Computed values

formula; symmetry; system; method; remark; hole mass (harmonic mean over directions) [m_e]
K2CuC2O6; Fdd2; at 3 GPa; r2SCAN; doubtful: the result may have an error that comes from the set-up or the analysis; 4.410